Computed values

When a nitrogen atom occupying an oxygen lattice site (N_O) (site 1 of 3) in β-ytterbium pyrosilicate (7.14% N-doped) is calculated with r²SCAN, the lattice constant a is 6.832 Å, the b lattice parameter is 8.849 Å, the lattice parameter c is 4.774 Å, the avg. dopant–NN distance (2 neighbors) is 1.689 Å and the volume change per atom is 0.644 %.
When the (010) surface of MgAg5Ga6 [C2/m] (13.2 Å film) is calculated with HSE, the electronic density of states near the Fermi level (within about 0.2 eV) is 0.306 states/eV per atom.
When the (311) surface of diamond cubic elemental tin (slab thickness 9.9 Å, H-passivated) is calculated with r2SCAN+rVV10 (remark: doubtful: it includes the strain energy of another functional's geometry), the surface energy referenced to the bulk and molecular H2 is 0.690 J/m^2.
When a gallium atom occupying a silicon lattice site (Ga_Si) in Ag2SiTe4Zn [I-42m] (1 out of 5) is calculated with PBEsol+D3(BJ), the theoretical energy of the lowest unoccupied state relative to the highest occupied state is 0.000 eV.
We ran HSE on a neutral magnesium vacancy defect (Vac_Mg) (next to 4 Al and 8 Mg) in ordered Mg3In0.5Al0.5 [P4/mmm] (pure-element reservoirs, 32-atom supercell) (remark: doubtful: it includes the strain energy of another functional's geometry) and found that its formation enthalpy is 0.76 eV.
When the (100) surface of Cr3Rh7 [C2/m] (13.2 Å slab) is calculated with r²SCAN (remark: not the ground state; doubtful: it includes the strain energy of another functional's geometry), the specific surface energy is 2.24 J/m^2.
When ordered CaPtSi0.5Ge0.5 [P2_1] is calculated with LDA (remark: doubtful: it includes the strain energy of another functional's geometry), the enthalpy of mixing ΔH_mix from the P213 end members CaPtSi and CaPtGe is -4.505 meV atom⁻¹.
When the (110) surface of Ca2Au3Al4Si2 [Cmmm] (12.2 Å film) is calculated with r²SCAN, the WF is 4.04 eV.
We ran optB88-vdW on Ga2IrLaPd [P4/nmm] and found that its electronic density of states near the Fermi level (within about 0.4 eV) is 0.714 states/eV per atom.
We ran r²SCAN on ordered In0.25Al0.25Ga0.5P0.75As0.25 [Pm] and found that its average volume per atom is 22.2 A^3/atom.
We ran LDA on AlB2-type magnesium diboride and found that its electronic density of states near the Fermi level (within about 0.4 eV) is 0.226 states/eV per atom.
We ran r²SCAN on the (11-20) surface of CuNiSiSr [P-6m2] (10.1 Å slab) and found that its electronic density of states near the Fermi level (within about 0.2 eV) is 0.581 states/eV per atom.